DFT results

crystal & symmetry & system & method & result \\
\hline
BaCuAgSnGe & C2, no. 5 & keeping the BaAuAgSnGe lattice & HSE & density of states N(E) averaged over approximately EF ± 0.2 eV 0.329 states/eV per atom \\
Ru4NiAl5 & P4/mmm, no. 123 & - & optB88-vdW & density of states N(E) averaged over approximately EF ± 0.2 eV 0.654 states/eV per atom \\
IrNiPb4 & P4/mmm, no. 123 & - & HISS & density of states N(E) averaged over approximately EF ± 0.2 eV 0.359 states/eV per atom \\
ZrTi2Ru & P4mm, no. 99 & - & GGA-PBEsol & density of states N(E) averaged over approximately EF ± 0.2 eV 1.286 states/eV per atom; avg. Fermi velocity vF 2.776 10⁵ m/s; arithmetic mean of the Voigt and Reuss shear moduli 59.75 GPa; VRH-averaged elastic modulus E 157.5 GPa; single-crystal elastic constant C11 258.1 GPa; single-crystal elastic constant C12 87.32 GPa \\
MnP-type NiSi & Pnma & +4.5% biaxial strain in the (001) plane, other dimensions held & HSE & density of states N(E) averaged over approximately EF ± 0.2 eV 0.203 states/eV per atom; ΔE vs. the undeformed cell 58.75 meV per atom; average in-plane normal stress (+ tensile, − compressive) 15.63 GPa \\
VPdGa2 & P4/mmm, no. 123 & - & LDA & density of states N(E) averaged over approximately EF ± 0.2 eV 0.570 states/eV per atom; avg. Fermi velocity vF 3.665 10⁵ m/s \\
LaCd3Al2 & P6/mmm, no. 191 & - & r2SCAN+SOC & density of states N(E) averaged over approximately EF ± 0.2 eV 0.526 states/eV per atom \\
TaWN2 & Pmc2_1, no. 26 & - & HSE & density of states N(E) averaged over approximately EF ± 0.2 eV 0.475 states/eV per atom \\